the first intermediate in the cleavage of the Zr–O bond of the ZrO2 cluster model Zr(OH)3-OZr(OH)3 by H3PO4 in aqueous solution (1 further explicit water, etchant at 1 mol/L, a path on which the metal first binds the new group; at this point: with the bond whole and a new group other than water on the metal) was studied in ωB97M-V/SMD//B3LYP-D4, where its Wiberg bond index of the Zr–O bond to the leaving group equals 0.81, its intrinsic atomic orbital partial charge on the central zirconium atom equals 1.71 e and its IAO charge on the leaving O equals -0.82 e. A complex of interstitial O and interstitial O in InGaZnO4 in P2/m (cation-ordered structure, total magnetic moment 1 μB for q = +1 and 0 μB for q = 0) was studied in r2SCAN (remark: one charge is never the lowest (negative U); the pair isn't bound at some charges; one charge would lose its carrier to a band), where its mass-weighted structural difference ΔQ = (Σ mi ΔR_i²)^½ between charge states +1 and 0 equals 4.11 amu^½ Å and its largest atom displacement on changing charge state, +1/0 equals 0.63 Å. Within LAK on r2SCAN geometries, the O atom (of those within 4 Å) whose 1s level changes most at an O vacancy holding one H (charge +1) in amorphous In-Ga-Zn-O (In:Ga:Zn = 1:4:1) (remark: such values missed their lab check; a learned potential made the glass; some sites include a lasting rearrangement of the glass) is found to have an absolute value of C_Q(¹⁷O), averaged over 24 sites of 4.58 MHz, a minimum magnitude of the ¹⁷O quadrupolar coupling constant C_Q over 24 sites of 2.28 MHz, a largest absolute ¹⁷O NQCC (C_Q) of 24 oxygen sites of 6.39 MHz, a site-to-site variation in the absolute ¹⁷O quadrupole coupling constant C_Q (1σ, 24 sites) of 1.09 MHz, a mean magnitude of the ¹⁷O quadrupolar coupling constant C_Q over the 3 sites coordinated by 2 Ga and 1 Zn of 4.57 MHz and a ¹⁷O quadrupole coupling constant magnitude C_Q averaged over the 9 sites where the ¹⁷O bonds to 3 Ga of 5.39 MHz. Within r2SCAN, vacancy-mediated Zr diffusion in WC in P-6m2 (W sublattice, paired with V_W, rich limits at the elemental references or the onset of spontaneous vacancy formation, other compounds not considered) (remark: this method missed its lab check; may not be converged with the cell's size; diffusion in real samples may be far faster) is found to have an activation energy for diffusion including vacancy formation in the tungsten-rich limit of 9.70 eV and an activation energy for diffusion including vacancy formation in the carbon-rich limit of 9.24 eV. A Zn atom (neighbours O at 1.96, 1.98, 2.07 and 2.24 Å; H at 1.68 Å; nearest metal Zn at 2.74 Å; 1.68 Å from the defect) at two interstitial H from a split H2 (charge 0; as one H on metal and a hydroxyl; the metals nearest to either H are Zn at 1.7 Å, Zn at 1.8 Å, Ga at 2.3 Å, Zn at 2.5 Å and In at 2.7 Å) in amorphous In-Ga-Zn-O (In:Ga:Zn = 1:3:6) was studied in HSE06 ΔSCF on r2SCAN geometries (remark: not checked against measurements; a learned potential made the glass), where its EB(Zn 2p) − ⟨EB(Zn 2p, defect-free film)⟩ equals -0.12 eV. the aqueous conversion of [Cd(C4H4O6)(OH)(H2O)2]⁻ (distorted octahedral, singlet, ligand bound by 2 alcohol OH and 1 carboxyl O, protonated at coordinated alcohol O ×2) to [Cd(C4H3O6)(H2O)4]⁻ (trigonal prismatic, singlet, ligand bound by 1 alcohol O and 1 carboxyl O, protonated at alcohol O) (balanced by liquid water; ligand, in any protonation state: L-tartrate) was studied in r2SCAN-D4/SMD//B3LYP-D4 with no outer waters (remark: not checked against measurements), where its ΔG° at 25 °C equals 1.2 kJ/mol. Within rev-vdW-DF2, OH on S's site in free-standing monolayer MoSSe (Janus 2H) (remark: a carrier spreads over the cell; such values missed their lab check) is found to have an ε(1+/0) − Ev of 1.17 eV, a donor ionization energy (1+/0) of 0.45 eV and a (+1/0) transition level referenced to vacuum of -4.70 eV. Within r2SCAN+rVV10, polar orthorhombic ZrO2 (space group 29) with cation-site Nd at 6.25% and compensating O vacancies on 1.56% of the O sublattice (biaxially strained (+2%) (111) film, single Zr30Nd2O63 SQS, coherent polarization reversal through the tetragonal structure) (remark: not checked against measurements; probably an upper bound; the tetragonal structure is distorted) is found to have a switching barrier Eb of 27.8 meV per formula unit. Within TASK, O_i point defect near the interface of a-HfO2 on a-InGa3Zn2O8 (distance to interface 1 = 3.1 Å, in a-HfO2, local coordination 1 Hf + 2 O at q = +2, 4 Hf at q = -2) (remark: one site in one model; shallow levels aren't counted; includes a wider rearrangement of the stack; the defect moves or rebonds away from this site; its depth differs with its charge) is found to have a stable charge state q at EF = EV (amorphous InGa3Zn2O8) of 2 e and a stable defect charge for the Fermi level at the bottom of the conduction band of amorphous InGa3Zn2O8 of -2 e. Within LDA, N-doped Pca2₁ ZrO2 with N substituting on 3.12% of the anion sublattice and compensating O vacancies on 1.56% of O sites ((001) orientation, 0% equibiaxial strain, Zr32O61N2 simulation cell, homogeneous P reversal via polar/spacer layer role exchange) (remark: not checked against measurements) is found to have a switching barrier Eb of 49.8 meV per formula unit, a ΔE between final and initial polarization states, E_final − E_initial, with dopants kept on their original sites of 35.9 meV per formula unit and a switched charge density along c divided by two (Ps) of 53.1 μC cm⁻². Within harmonic transition-state theory on RPBE//rev-vdW-DF2, the surface reaction CH3F* → CH3* + F* over η2-CuAl(001) (Al/Cu termination, b < c < a setting) is found to have a log₁₀ of the forward rate constant kf (s⁻¹) at 200 °C of 9.9, a log₁₀ of the forward rate constant kf (s⁻¹) at 300 °C of 10.5, a log₁₀ of the forward rate constant kf (s⁻¹) at 400 °C of 10.9, a log10 kb (s⁻¹ per site, unit coverages) at 300 °C of -13.6 and a log10 of the reactive sticking probability at 300 °C of -5.1. aqueous-phase oxidation by peroxyacetic acid of the Si-Si bond in silicon modeled as a SiF3-SiH2SiH3 cluster (explicit solvation by 3 extra waters, 1 molar etchant, oxidation in more than one elementary step) was studied in ωB97M-V/C-PCM//B3LYP-D4 (remark: this method missed its lab check), where its activation free energy at 25 °C (largest rise from the reactants or any earlier minimum) equals 62.7 kJ/mol and its decadic logarithm of the Eyring–Polanyi rate per bond in s⁻¹ at 25 °C with etchant at 1 mol dm⁻³ equals 1.8. Within HISS, near-interface N vacancy in Al2SiO5/GaN(0001) (depth 6.2 Å in GaN, interface 2 = N-polar (000-1) GaN meeting Al2SiO5, 4 Ga nearest neighbours) (remark: one site in one model; a metastable level in HSE06; the same calculation in HSE06 missed its lab check) is found to have a (+3/+2) charge transition level above the VBM of GaN of 0.88 eV and a (+2/+1) charge transition level above the VBM of GaN of 0.74 eV. The reaction O-SiH(NMe2)2* + H2O → O-SiH(NMe2)(OH)* + HNMe2 (co-reactant's ligand exchange; following O-H* + SiH(NMe2)3 → O-SiH(NMe2)2* + HNMe2; the grafted Si is bonded to one O of the surface) on (-111) surface of monoclinic HfO2, hydroxylated with 2.3 terminal and 2.3 bridging OH per nm² (in-plane supercell area of 1.31 nm²) was studied in HSE06-D3(BJ)//r2SCAN+rVV10 (remark: r2SCAN+rVV10 missed its lab check on barriers; a higher saddle may lie on the way; the barrier may be largely the molecule's release from another site; the by-product is still bonded), where its reverse barrier height measured from the adsorbed product state equals 0.57 eV. Within HSE06-D3(BJ)//r2SCAN+rVV10, the etch step (*NH)(*O)SiF2 + HF(g) → (*NH)SiF3 + *OH (HF breaking the Si-O back bond, with a neighbouring group of the surface as the proton's relay; once the site has reacted with 1 HF) on a-Si2N2O (1.7 NH2 nm⁻², 3.4 OH nm⁻², 3.4 NH nm⁻²) (reacting Si with initial Si–F 1.58, 1.60 Å, Si–O 1.62 Å and Si–N 1.68 Å, 1.62 Å bond cleaved, 1.18 nm² supercell) (remark: not checked against measurements; its edge-sharing tetrahedra may be unusually reactive; one patch of a glass that a learned potential made; one site of one small amorphous model; the surface is metastable, as it has a lower form) is found to have an energy change on forming the product from the separated reactants of -0.02 eV. the gas-phase ion-pair formation e⁻ + MnCp(CO)2(PH3) → MnCp(CO)(PH3)⁻ + CO⁺ + e⁻ was studied in r2SCAN-D4//ωB97X-D3(BJ) (remark: not checked against measurements; the double hybrid and the other functionals disagree), where its minimum energy thermochemically required for the reaction at 0 K equals 15.32 eV. Within r2SCAN, C on N's site next to a vacancy of N in β-Si3N4 in P63/m (on the N site with 3 Si neighbours at a mean 1.73 Å and the N site with 3 Si neighbours at a mean 1.74 Å, net spin 1 μB at charge -1 and 0 μB at charge -2, in a metastable form at charge -2) (remark: the pair isn't bound at some charges; this method missed its lab check) is found to have an ε(1-/2-) − Ev of 3.33 eV and an Ec − ε(1-/2-) of 1.66 eV. Within ωB97M-V/C-PCM//B3LYP-D4, the aqueous cleavage of the Ge-Ge bond of GeH3-GeH3 (a cluster model of germanium) by water (helped by H3PO4) (3 extra explicit H2O, [etchant] = 1 M, direct route, no adduct) (remark: this method missed its lab check; the change with temperature is unreliable; ωB97M-V's barriers for Ge and SiGe are far above those from measured etch rates) is found to have a decadic logarithm of the Eyring–Polanyi rate per bond in s⁻¹ at 80 °C with etchant at 1 mol dm⁻³ of -17.6 and a decadic logarithm of the Eyring–Polanyi rate per bond in s⁻¹ at 160 °C with etchant at 1 mol dm⁻³ of -13.7. Within PBEsol at r2SCAN's lattice, a complex of N at the O position and N at the O position in rhombohedral LaAlO3 (charge +1, C1 symmetry, local vibrational mode: the only one found about its light atoms, mainly a stretch of N-N) (remark: its lab check passed, but had no case like this) is found to have a harmonic vibrational wavenumber of 1038 cm⁻¹. A suspended 0.45 nm diameter [110]-oriented nanowire of ScAl in Pm-3m (4 atoms per unit cell, composition Al2Sc2) was studied in r2SCAN (remark: magnetic here, unlike the bulk, perhaps spuriously; functionals differ widely on its moments), where its largest atomic moment, m_max equals 0.27 μ_B, its minimum atomic magnetic moment m_min (negative when opposite to the largest moment) equals -0.27 μ_B and its sum of local magnetic moments per 4-atom cell equals 0.00 μ_B. A (100) slab of CaF2 in Fm-3m (CaF2-type, 16.3 Å thick slab, stepped surface, surface cell 3.84 Å × 7.69 Å, topmost F) was studied in r2SCAN (remark: may depend on the slab's thickness), where its QTAIM atomic charge equals -0.84 e and its closest F-Ca contact equals 2.214 Å. Within CCSD(T) with measured sublimation enthalpies, the reaction Ru(C6H6)(chd)(g) + 8 H2(g) → Ru(s) + C6H6(g) + 6 CH4(g) (chd: 1,3-cyclohexadiene) is found to have a reaction enthalpy at 298 K of -6.43 eV. Within r2SCAN + T-matrix and Boltzmann transport, Cr at the Al position in zinc-blende AlP (q = +1, S = 2/2, without phonon–carrier scattering, n_def = 1×10²⁰ cm⁻³) (remark: this method missed its lab check on dopants that give free carriers; leaves out scattering by the defect's spin or reorientation) is found to have an average phonon-defect relaxation rate 1/τ at 1 THz, mass mismatch only of 0.031 ns⁻¹, an average phonon-defect relaxation rate 1/τ at 1.5 THz, mass mismatch only of 0.18 ns⁻¹, an average phonon-defect relaxation rate 1/τ at 2 THz, mass mismatch only of 0.77 ns⁻¹, an average phonon-defect relaxation rate 1/τ at 3 THz, mass mismatch only of 11 ns⁻¹, an average phonon-defect relaxation rate 1/τ at 4 THz, mass mismatch only of 37 ns⁻¹ and an average phonon-defect relaxation rate 1/τ at 6 THz, mass mismatch only of 22 ns⁻¹. A Ga atom (bonded to 4 O; 3.76 Å from the defect) at interstitial H (charge +1; as a hydroxyl; nearest metals Ga at 2.3 Å, Zn at 2.4 Å, Zn at 2.8 Å, Ga at 3.0 Å and Ga at 3.3 Å) in a-GaZnO (Ga:Zn = 5:1) was studied in r2SCAN (remark: such values missed their lab check; a learned potential made the glass), where its ⁷¹Ga C_Q equals 17.9 MHz and its electric field gradient asymmetry parameter equals 0.46. Within PBEsol ΔSCF on r2SCAN+rVV10 geometries, an O atom (bonded to C and Si, and to Al of the surface) of intact adsorbed Si(OEt)4 on OH-terminated amorphous Al2O3 (7.2 OH nm⁻²) (0.45 nm⁻² coverage) (remark: not checked against measurements; one small patch, and a learned potential made the glass; the surface is metastable, as it has a lower form) is found to have a shift in oxygen 1s binding energy from that of oxygen bonded to carbon and silicon in tetraethoxysilane vapour of 0.98 eV. B on C's site next to Cl on C's site in 4H-SiC in P63mc (4H polytype, charge +1, spin 1/2, on the hexagonal site of C and the quasi-cubic site of C, about Cs symmetry, nucleus: Si with 4 C at 1.88 to 1.91 Å and 1 Si at 2.61 Å, 2.61 Å from the atom with the most spin) was studied in HSE06 (remark: rough, as it's sensitive to the k-mesh; the isotropic part lacks core polarization), where its ²⁹Si principal hyperfine coupling constant (smallest in magnitude) equals -12.7 MHz, its ²⁹Si principal hyperfine coupling constant (intermediate in magnitude) equals -12.8 MHz and its ²⁹Si HF tensor principal value Aii (largest in magnitude) equals -16.0 MHz. Vacancy-mediated Co diffusion in Mo3Al in Pm-3n (substitutional on the Mo site, paired with V_Mo) was studied in r2SCAN (remark: not checked against measurements; an upper bound; activation energies built on it missed their lab check), where its migration energy along [001] equals 3.04 eV, its upper limit on the migration energy for diffusion in all three dimensions equals 3.11 eV and its highest saddle-point energy for solute jumps, relative to the most stable solute–vacancy pair equals 2.13 eV. Within r2SCAN+rVV10, polar orthorhombic (Pca21) Hf0.5Zr0.5O2 with Ba on 6.25% of the cation sites and compensating vacancies on 3.12% of the O sites ((111) film at -2% biaxial strain, one quasi-random Hf15Zr15Ba2O62 cell, uniform polarization reversal with oxygen crossing the cation planes, through Pbcm) (remark: not checked against measurements) is found to have a switching barrier Eb of 107.2 meV per formula unit, a ΔE between final and initial polarization states, E_final − E_initial, with dopants kept on their original sites of -5.3 meV per formula unit, a switched charge density along c divided by two (Ps) of 57.4 μC cm⁻² and an out-of-plane Ps of 34.1 μC cm⁻². An O atom (of a hydroxyl; neighbours In at 2.15 Å (which has 5 O), In at 2.16 Å (5 O), In at 2.33 Å (6 O); H at 0.968 Å; 0.97 Å from the defect) at interstitial H (charge +1; as a hydroxyl; nearest metals In at 2.7 Å, In at 2.7 Å, In at 2.9 Å, Zn at 3.1 Å and In at 3.1 Å) in amorphous In-Ga-Zn oxide (In:Ga:Zn = 10:1:1) was studied in r2SCAN with a full core hole (remark: such values missed their lab check; a learned potential made the glass), where its O K-edge absorption onset shift relative to the same atom without the defect equals 2.36 eV and its ΔE_centroid (O K-edge XAS, relative to the same atom without the defect) equals 0.95 eV. Within PBEsol ΔSCF on HSE06 geometries, an Al atom (bonded to 5 O at 1.81 to 2.11 Å; 2.0 Å from the defect's centre; 2.5 Å into the amorphous Al2O3 from the interface) at an O vacancy (charge 0; 1.9 Å into the amorphous Al2O3 from the interface) in a stack of amorphous InGa3Zn2O8 capped with amorphous Al2O3 (remark: atoms' shifts narrowly missed their lab check; one small model of the interface; the frozen core made Al's shifts 12% off in test molecules) is found to have an Al 2p binding energy shift relative to the average inside the defect-free amorphous Al2O3 of 0.70 eV, an initial-state contribution to the Al 2p core-level shift relative to the mean line position inside defect-free amorphous Al2O3 of 1.12 eV and a final-state relaxation component of the aluminum 2p photoemission shift from the average line inside the amorphous Al2O3 before the defect is introduced of -0.42 eV. AlI3* dissociation to AlI2* + I* on the Al/Sc termination of Al3Sc(111), Cp-precovered at 3.0 nm⁻² (in-plane cell area 2.03 nm²) was studied in harmonic transition-state theory on r2SCAN+rVV10//rev-vdW-DF2 (remark: the same calculation in rev-vdW-DF2 missed its lab check on clean surfaces' barriers; an adsorbed state may be short-lived; may include a further rebuilding of the surface; may be too fast, as any rise to the separated fragments isn't counted), where its log₁₀ of the forward rate constant kf (s⁻¹) at 200 °C equals 6.6, its log₁₀ of the forward rate constant kf (s⁻¹) at 300 °C equals 7.6 and its log₁₀ of the forward rate constant kf (s⁻¹) at 400 °C equals 8.4. 2H-MoS2 (P63/mmc) with Te on 6.25% of the S sites (2.3×10²¹ cm⁻³) (bulk layered crystal, periodic array of neutral dopants, at the undoped r2SCAN+rVV10 lattice, no spin-orbit coupling) was studied in HSE06 on r2SCAN+rVV10 geometries (remark: not checked against measurements), where its root-mean-square matrix element for electron scattering by dopants, multiplied by the cell volume, at wavevector transfer 1.14 Å⁻¹ and 0.02 eV from the band edge equals 16 eV Å³.